Computed values

SiOCH model surface of methylated a-SiO2 (2.8 Si-CH3/nm², 1.4 OH/nm²), FC6H4NH2 adsorbed, 1.45 nm² slab cell, gas phase at 10 Pa by transition-state theory on optB88-vdW//r²SCAN+rVV10 (remark: not checked against measurements; one patch of a glass that a learned potential made; the slab may have a lower form) → log10 of the fractional coverage of physisorbed or chemisorbed intact molecules in equilibrium with the gas at 250 °C, not counting reactions -3.4
ruthenium (0001) surface with an ordered (2×2) oxygen adlayer in hcp hollows at 1/4 monolayer coverage, HfCl4 adsorbed, 1.01 nm² slab cell, gas phase at 10 Pa by transition-state theory on rev-vdW-DF2//r²SCAN+rVV10 (remark: not checked against measurements) → log10 of the fractional coverage of physisorbed or chemisorbed intact molecules in equilibrium with the gas at 250 °C, not counting reactions 0.0
clean W(110) surface, MoCl5 adsorbed on a full inhibitor layer of 1,2-ethanedithiol (bound by ethanedithiol → C2H4* + 2 S* + H2; 2.0 per nm²), 1.48 nm² slab cell, gas phase at 10 Pa by transition-state theory on rev-vdW-DF2//r²SCAN+rVV10 (remark: not checked against measurements; with estimated vibrations) → log10 of the fractional coverage of physisorbed or chemisorbed intact molecules in equilibrium with the gas at 400 °C, not counting reactions -6.7
amorphous Si3N4 with 4.3 NH2 and 4.3 NH per 100 Å² of surface, HfCl4 adsorbed on a full inhibitor layer of HCOOH (bound by HCOOH + NH2* → CHO2* + NH3; 4.3 per nm²), 1.16 nm² slab cell, gas phase at 10 Pa by transition-state theory on rev-vdW-DF2//r²SCAN+rVV10 (remark: not checked against measurements; one patch of a glass that a learned potential made; the slab has a lower form; with estimated vibrations) → log10 of the fractional coverage of physisorbed or chemisorbed intact molecules in equilibrium with the gas at 250 °C, not counting reactions -0.2
a-Al2O3 slab with 7.2 surface OH per nm², H2 adsorbed on a full inhibitor layer of ethanethiol (bound by EtSH + OH* → C2H5S* + H2O; 4.5 per nm²), 1.11 nm² slab cell, gas phase at 10 Pa by transition-state theory on r²SCAN+rVV10 (remark: this method missed its lab check on layers' densities and losses; one patch of a glass that a learned potential made; the slab has a lower form) → log10 of the fractional coverage of physisorbed or chemisorbed intact molecules in equilibrium with the gas at 250 °C, not counting reactions -8.0